Computed values

When the neutral V_Co defect in L21 Co₂MnSi (32-site supercell) is calculated with DFT-LDA, the density of states within about 0.4 eV of the Fermi level is 0.510 states/eV per atom, the spin polarisation near the Fermi level is 38.04 %, the net spin moment of the cell is 37 μB and the largest spin moment on one atom is 2.888 μB. When NaTl-type LiZn (Fd-3m, no. 227) is calculated with DFT-LDA (remark: doubtful: it includes the strain energy of another functional's geometry), the formation energy is -0.23 eV per atom. We ran PET-OMat-S (machine-learned potential) on the neutral V_Ga defect (next to 3 C and 1 O) in CGa₂O (P3m1, no. 156) (36-atom cell, chemical potentials of the pure elements) and found that its formation energy is 4.80 eV. When NaO₆SbSr₃ (R-3c, no. 167) is calculated with PBE+D4, the volume is 14.7 Å³ per atom. When the (001) facet of HfSi₆Ta₂ (C222, no. 21) (19.9-Å-thick slab) is calculated with DFT (r2SCAN), the work function is 4.14 eV. When Sb substituting for Ge in Sn2GeSiO8 (P2) (1 in 4) is calculated with DFT (PBEsol), the lattice constant a is 4.556 Å, the lattice constant b is 5.509 Å, the lattice constant c is 4.971 Å, the mean distance from the doped site to its 6 nearest neighbours is 1.991 Å and the change in volume per atom is 2.830 %. When ordered Sr₀.₅Ca₀.₅Mg₂ (P6₃mc, no. 186) is calculated with DFT (PBEsol), the density of states within about 0.4 eV of the Fermi level is 0.705 states/eV per atom and the energy of mixing from CaMg2 and SrMg2 in the P63/mmc structure is 2.015 meV/atom. When Se (P3121) is calculated with PBE+D3(BJ), the hole mass (harmonic mean over directions) is 0.237 m_e and the highest zone-centre vibration of the computed cell is 223.9 cm⁻¹. Experiment gives it a hole mass of 1.4 m_e (trigonal, density-of-states). When Ba3Sr2Ta2Nb2O15 (P3m1) is calculated with SevenNet-l3i5+D3(BJ) (machine-learned potential), the volume is 14.2 Å³ per atom. We ran DFT (PBEsol) on the (010) facet of O₂Si (Pna2₁, no. 33) (14.1-Å-thick slab) and found that its electron affinity is 4.21 eV. Experiment gives O2Si (amorphous) an electron affinity of 0.9 eV (298 K). We ran PET-OMat-S (machine-learned potential) on the (001) facet of MoTa₆ (C2/m, no. 12) (14.5-Å-thick slab) and found that its surface energy is 2.69 J/m². When the (110) facet of fluorite-type Al₂Pt (8.3-Å-thick slab) is calculated with DFT (PBEsol), the surface energy is 1.51 J/m².